First-principles data

Crystal  Space group  System  Theory  Remark  Ionisation energy [eV]
CrSeBr  Pmmn  sheet, 2 layers  HSE06  -  6.66
ordered PbSnS1.5Te0.5  P-1  (100) surface plane, 6.9-Å-thick slab  r2SCAN+rVV10  doubtful: the cells may differ in a second way, such as a distortion that only some of them made, so their differences needn't come from the stated change  4.87
Cr2O3  -  (010)-oriented slab, slab thickness of about 8 Å  MS-B86bl  not the ground state  4.02
Sr2PtH6  Cmce  (110) surface plane, 7.7-Å-thick slab  N12-SX  -  4.31
Tl2Se3  C2/c  (010) surface plane, 9.4-Å-thick slab  WC  -  4.47
CsRbZn2P2  P-3m1  (11-20) surface, 10.2 Å film  LDA  -  3.51
SnSe2  R-3m  2D form, 5 layers thick  HSE06+D3  -  6.53
MgPb4S2Se3  R3m  (11-20) surface plane, 8.3-Å-thick slab  TASK  doubtful: the cells may differ in a second way, such as a distortion that only some of them made, so their differences needn't come from the stated change  4.93
SbSeCl  R-3m  2D form, 3 layers thick  HSE06+D3  doubtful  6.75
In5NP2As2  Cm  (010) surface plane, 4.1-Å-thick slab  HISS  -  6.05
NiV2O6  C2/c  (001) surface plane, 5.3-Å-thick slab  PBEsol  -  7.41
ordered AlP0.2Sb0.8  R3m  (11-20) surface plane, 6.4-Å-thick slab  N12  -  4.76